Simulation summary

r2SCAN+rVV10 run on LaAgMo2O8 (silver lanthanum molybdate) [I-4, no. 82], +3% biaxial strain in the (001) plane finished: energy relative to the unstrained cell = 10.50 meV/atom, mean in-plane stress, positive in tension = 3.852 GPa
DFT-r2SCAN run on MgAs2 [I4122], +3.6% shear strain between [110] and [001] finished: energy relative to the unstrained cell = 2.646 meV/atom, shear stress = 0.972 GPa
DFT-r2SCAN run on Al2BAs3 [P3m1], -1% uniaxial strain along [0001] finished: energy relative to the unstrained cell = 1.157 meV/atom, uniaxial stress, positive in tension = -1.859 GPa
rVV10 run on orthorhombic germanium telluride, +2% biaxial strain in the (001) plane finished: energy relative to the unstrained cell = 4.778 meV/atom, mean in-plane stress, positive in tension = 1.218 GPa
SevenNet-0+D3(BJ) (machine-learned potential) run on HfZrS4 [P2/m], -1% uniaxial strain along [010] finished: energy relative to the unstrained cell = 0.742 meV/atom, uniaxial stress, positive in tension = -1.102 GPa
SCAN run on Si7C [Pmm2], +1.2% uniaxial strain along [010] finished: energy relative to the unstrained cell = 1.668 meV/atom, uniaxial stress, positive in tension = 2.542 GPa
r2SCAN+D3(BJ) run on Sr2SnO4 [Cmce], -1% biaxial strain in the (100) plane finished: energy relative to the unstrained cell = 2.400 meV/atom, mean in-plane stress, positive in tension = -2.641 GPa
DFT (LDA) run on CuAu-ordered CuInS2 [P-4m2], -1% biaxial strain in the (001) plane finished: energy relative to the unstrained cell = 1.101 meV/atom, mean in-plane stress, positive in tension = -0.872 GPa
DFT-r2SCAN run on CuAgZnSiSTe3 [P1, no. 1], -1.6% biaxial strain in the (001) plane finished: energy relative to the unstrained cell = 2.689 meV/atom, mean in-plane stress, positive in tension = -1.059 GPa
DFT-r2SCAN run on CsKAgSb [P21/m, no. 11], -3.6% biaxial strain in the (001) plane finished: energy relative to the unstrained cell = 5.157 meV/atom, mean in-plane stress, positive in tension = -0.578 GPa
vdW-DF2 run on CuF3 (copper(III) fluoride) [R-3c, no. 167], +2.4% biaxial strain in the (10-10) plane finished: energy relative to the unstrained cell = 3.038 meV/atom, mean in-plane stress, positive in tension = 2.138 GPa
DFT-HSE06 run on NbP2 (niobium diphosphide) [C2/m, no. 12], +1% biaxial strain in the (001) plane finished: energy relative to the unstrained cell = 3.575 meV/atom, mean in-plane stress, positive in tension = 3.695 GPa
DFT-r2SCAN run on SiN2 [Pa-3, no. 205], +1.5% uniaxial strain along [110], other dimensions held finished: energy relative to the unstrained cell = 4.288 meV/atom, uniaxial stress, positive in tension = 12.36 GPa
MS0 run on CaAg2GeS4 [I222], +1.5% uniaxial strain along [100] finished: energy relative to the unstrained cell = 1.203 meV/atom, uniaxial stress, positive in tension = 1.048 GPa
DFT-HSE06 run on rock-salt HfN [Fm-3m], +5.4% shear strain between [110] and [001] (remark: doubtful) finished: energy relative to the unstrained cell = 13.01 meV/atom
DFT (LDA) run on MgCaO2 [R-3m], -2.4% biaxial strain in the (0001) plane finished: energy relative to the unstrained cell = 13.29 meV/atom, mean in-plane stress, positive in tension = -8.069 GPa
DFT-r2SCAN run on ordered Ga0.5Al0.5N [Pmc21, no. 26], -3% biaxial strain in the (001) plane, other dimensions held finished: energy relative to the unstrained cell = 34.48 meV/atom, mean in-plane stress, positive in tension = -17.66 GPa
DFT-PBEsol run on BeZn3Se4 [Pm, no. 6], +2.4% biaxial strain in the (010) plane finished: energy relative to the unstrained cell = 9.617 meV/atom, mean in-plane stress, positive in tension = 3.026 GPa
PET-MAD-S 1.6 (machine-learned potential) run on CaCuO2 [P4/mmm, no. 123], +0.75% uniaxial strain along [110] finished: energy relative to the unstrained cell = 0.666 meV/atom, uniaxial stress, positive in tension = 2.471 GPa
PET-MAD-S 1.6 (machine-learned potential) run on Ru (ruthenium), -2% uniaxial strain along [1-100] finished: energy relative to the unstrained cell = 6.978 meV/atom, uniaxial stress, positive in tension = -8.406 GPa
DFT-r2SCAN run on wurtzite cadmium sulfide [P63mc, no. 186], +2% uniaxial strain along [0001], other dimensions held finished: energy relative to the unstrained cell = 2.946 meV/atom, uniaxial stress, positive in tension = 1.842 GPa
DFT-PBEsol run on alpha′-Ag3In [Pm-3m, no. 221], +3.6% shear strain between [110] and [001] (remark: doubtful) finished: energy relative to the unstrained cell = 1.264 meV/atom
DFT-PBEsol run on Be2Zn3S4Se [I-4m2, no. 119], +1.2% shear strain between [100] and [001] finished: energy relative to the unstrained cell = 0.441 meV/atom, shear stress = 0.666 GPa
DFT-r2SCAN run on HfZr2TiO8 [Pm], +3% biaxial strain in the (001) plane finished: energy relative to the unstrained cell = 10.89 meV/atom, mean in-plane stress, positive in tension = 2.926 GPa
DFT-r2SCAN run on GaAl2NP2 [P3m1, no. 156], -0.5% biaxial strain in the (0001) plane finished: energy relative to the unstrained cell = 0.633 meV/atom, mean in-plane stress, positive in tension = -1.137 GPa
DFT-r2SCAN run on Si2CSn [Fmm2, no. 42], +2.4% biaxial strain in the (001) plane finished: energy relative to the unstrained cell = 13.71 meV/atom, mean in-plane stress, positive in tension = 4.787 GPa
PET-OMAD-S (machine-learned potential) run on rock-salt zinc oxide, -0.75% biaxial strain in the (110) plane finished: energy relative to the unstrained cell = 1.046 meV/atom, mean in-plane stress, positive in tension = -2.304 GPa
DFT-PBEsol run on ordered Sc0.5Al0.5N [C2/m, no. 12], +1% uniaxial strain along [100] finished: energy relative to the unstrained cell = 1.336 meV/atom, uniaxial stress, positive in tension = 4.551 GPa
MACE-MPA-0 (machine-learned potential) run on ordered AlP0.5Sb0.5 [Pmc21, no. 26], +1.2% uniaxial strain along [001] finished: energy relative to the unstrained cell = 1.353 meV/atom, uniaxial stress, positive in tension = 1.453 GPa
PET-MAD-S 1.6 (machine-learned potential) run on Cs2Li4Br5Cl [I-42m, no. 121], +2.4% shear strain between [100] and [001] finished: energy relative to the unstrained cell = 0.690 meV/atom, shear stress = 0.315 GPa
DFT-r2SCAN run on monoclinic copper germanium sulfide, +1.6% uniaxial strain along [001] finished: energy relative to the unstrained cell = 1.383 meV/atom, uniaxial stress, positive in tension = 1.520 GPa
MACE-MPA-0 (machine-learned potential) run on Cs2Sn2Cl5I [Amm2], -2% biaxial strain in the (001) plane finished: energy relative to the unstrained cell = 4.188 meV/atom, mean in-plane stress, positive in tension = -0.892 GPa